{"formula": "PdZrBa₂O₆", "sg": "Fm3̄m", "case": "Ta-on-Zr substitution (Ta_Zr), 1 of 4 replaced", "xc": "mBJ", "total magnetic moment per cell [μB]": 1, "max. atomic spin moment ms [μB]": 0.265}
{"formula": "La₄GeP₂(010) slab", "sg": "Cmcm", "case": "thickness t = 13.7 Å", "xc": "r2SCAN+SOC", "density of states N(E) averaged over approximately EF ± 0.2 eV [states/eV per atom]": 0.636}
{"formula": "Sc₃Ge₂", "sg": "R3̄", "case": "Ta-on-Sc substitution (Ta_Sc) (13-fold site), 1 of 18 replaced", "xc": "optB88-vdW", "remark": "doubtful: it includes the strain energy of another functional's geometry", "energy of substitution [eV]": 1.40}
{"formula": "KBrF₆(112̄0) slab", "sg": "R3̄m", "case": "thickness t = 3.8 Å", "xc": "HSE06 hybrid DFT", "EA [eV]": 3.64}